First-principles data

We ran r2SCAN on monoclinic BF₅Sr (C2/c) and found that its hole mass (along the main axis) is 0.72 m_e. When monoclinic Cl₆In₂U (P2₁/c) is calculated with r2SCAN+U shifted to the HSE06 gap, the n(0) is 1.87, the high-frequency relative permittivity is 3.49, the n at 589 nm is 1.93, the static electronic birefringence is 0.008, the refractive-index anisotropy at 589 nm is 0.009 and the Abbe no. is 20. When Sb2OS2 (P4/nmm) is calculated with r2SCAN+rVV10, the heat of formation is -0.63 eV per atom. When trigonal Cr₈GaTa₃ (P3m1) is calculated with r2SCAN, the heat of formation is 0.12 eV per atom.